Computed values

Q: What does harmonic transition-state theory on RPBE//rev-vdW-DF2 give for Mo(CH3)F5* + H* → MoF5* + CH4* on Mo(110) (remark: only an estimate, as no saddle converged; a reactant or product has no intact minimum)?
A: The log10 of the backward rate constant in s⁻¹ (300 °C, per site at unit coverages) is -11.6.